formula & space group & system & functional & remark & result \\
\hline
monoclinic Ta2Se3 & P21/m, #11 & -1.5% biaxial strain in the (001) plane & PBEsol & - & N(E) within ~0.2 eV of E_F 0.379 states/eV per atom; total energy per atom referenced to zero strain 4.439 meV/atom; mean in-plane normal stress in the tension-positive convention -2.420 GPa \\
tetragonal Ag8Pb & I4/mmm, #139 & - & PBEsol & without LO-TO splitting & top zone-centre optical mode 149 cm-1 \\
trigonal Li3CeSb2 & P-3m1, #164 & +1.2% shear strain between [11-20] and [1-100] & WC & - & largest atomic spin magnetic moment 0.804 μB; total energy per atom referenced to zero strain 0.391 meV/atom; shear stress component 0.482 GPa \\
Zn2Co & C2/m & - & BEEF-vdW & - & N(E) within ~0.4 eV of E_F 0.888 states/eV per atom \\